Crystal  Space group  Case  Functional  Remark  Result
Hf(NMe2)4 adsorbed on GaN(0001), with H on three in four of the top Ga atoms  -  coverage 0.95 per nm², intact  r2SCAN+rVV10  not checked against measurements; the slab has an unscreened polarization field; a bond of the surface opens  ΔE_ads (negative means binding) -2.79 eV
the reaction Rh(CO)2* → Rh(CO)* + CO* on Rh(100)  -  -  rev-vdW-DF2  this method missed its lab check; an earlier saddle may be higher  Ea from the adsorbed reactant 0.18 eV
the aqueous cleavage of the Ge-Si bond of GeH3-SiH3 (a cluster model of SiGe) by HF2⁻ with NH4⁺  -  3 further explicit waters, etchant at 1 mol/L, its parts already together, direct path with no adduct  r2SCAN-D4/SMD//B3LYP-D4  this method missed its lab check; ωB97M-V's barriers for Ge and SiGe are far above those from measured etch rates  Gibbs free energy barrier at 25 °C (largest rise from the reactants or any preceding minimum) 158.0 kJ/mol; decadic logarithm of the Eyring–Polanyi rate per bond in s⁻¹ at 25 °C with the pre-formed etchant complex at 1 mol dm⁻³ -14.9
amorphous Al2O3 on amorphous InGaZn4O7  -  Sn on Zn's site with added H (charge +3; 6.2 Å into the amorphous InGaZn4O7 from the interface; nearest its centre are O at 1.4 Å, O at 1.7 Å and Zn at 2.0 Å) in a stack  PBEsol on HSE06 geometries  atoms' shifts narrowly missed their lab check; one small model of the interface; includes a wider rearrangement of the stack  defect-induced initial-state O 1s core-level shift for one atom 4.2 Å from the defect center 0.63 eV; defect-induced initial-state Zn 2p core-level shift for one atom 4.3 Å from the defect center 0.61 eV; defect-induced initial-state O 1s core-level shift for one atom 4.3 Å from the defect center 0.96 eV; defect-induced initial-state In 3d core-level shift for one atom 4.4 Å from the defect center 0.66 eV; defect-induced initial-state Zn 2p core-level shift for one atom 4.7 Å from the defect center 0.63 eV
NbN  Fm-3m  pulled along [100] under a steady isostatic pressure of 8 GPa, otherwise free to deform, stress and strain zeroed after pressurization  DFT (r2SCAN)  in r2SCAN the structure is unstable, or nearly so, even before it's strained  volume change at 15% tensile strain 9.5 %; volume change at 17.5% tensile strain 11.1 %
sapphire (Al2O3)  -  vanadium substituting for aluminum, overall spin moment 1 μB when the defect charge is +1, 2 μB when it is 0  DFT (r2SCAN)  such values missed their lab check  photoluminescence linewidth at 0 K for recombination of a conduction-band electron with the defect in charge state +1 0.77 eV; 0 K emission peak width (FWHM) for capture of a VBM hole by the 0 charge state 0.70 eV
dissociation of adsorbed SiHN(C(CH3)(NCH(CH3)2))(CH(CH3)2) into adsorbed iPr-amd and adsorbed SiH on Co/Si-terminated CoSi2(110)  -  iPr-amd: N,N'-diisopropylacetamidinate  rev-vdW-DF2  this method missed its lab check; the barrier may be too low, as DFT didn't follow the whole path  Ea from the adsorbed reactant 0.55 eV
NbC  Fm-3m  silicon in an interstitial position  RPBE on r2SCAN geometries  not checked against measurements; the ideal crystal is unstable in this method  dissolution energy of Si, referenced to bulk Si 5.95 eV
H-passivated Si(001)-(2×1) with −1.5% biaxial in-plane strain  -  neutral Te atom on Si's site, periodic surface cell, 2.29 nm²  HSE06-D3(BJ)//r2SCAN+rVV10  r2SCAN+rVV10 missed its lab check; its electronic state is in doubt  E_seg(L9→L1), that site's H going to ½ H2(g), negative if favourable -1.61 eV
dissociation of adsorbed H2 into 2 adsorbed H on Si-terminated tetragonal WSi2(112) precovered with O at 12.1 atoms/nm²  -  cell cross-section 1.24 nm^2  harmonic transition-state theory on optB88-vdW//rev-vdW-DF2  the same calculation in rev-vdW-DF2 missed its lab check on clean surfaces' barriers; the barrier may be too high, as the path starts above the reactants' lowest state; the surface itself rearranges; the layer rearranges into a higher form than its reference, and a lower one may exist; may include a further rebuilding of the surface  log10(sr) at 300 °C, with sr the reactive sticking coefficient without blocking by the layer -9.8
amorphous In-Ga-Zn oxide (In:Ga:Zn = 1:1:4)  -  Zn atom (bonded to 4 O; 3.85 Å from the defect) at interstitial H (charge -1; as a hydroxyl; nearest metals Zn at 2.5 Å, Zn at 2.5 Å, Zn at 2.5 Å, Zn at 2.8 Å and Ga at 3.2 Å)  HSE06 on r2SCAN geometries  such values missed their lab check; a learned potential made the glass; it may ionize in a larger cell; metals trap two of the electrons, and in HSE06 such forms are almost never as stable as charge +1  ⁶⁷Zn quadrupolar coupling constant C_Q 21.2 MHz
bare Si(100), with buckled dimers (p(2×2))  -  Cl atom (in Cl2Si; bonded to Si; one of 2 alike) of the adsorbed product of the step SiCl3* → SiCl2* + Cl* (earlier: Si2Cl6 dissociates at its bond to SiCl3; SiCl3 = trichlorosilyl), coverage 0.85 per nm²  r2SCAN+rVV10  the product may have lower forms  r(Cl-Si) 2.05 Å; perpendicular height above the outermost heavy atom of the adsorbate-free substrate 3.3 Å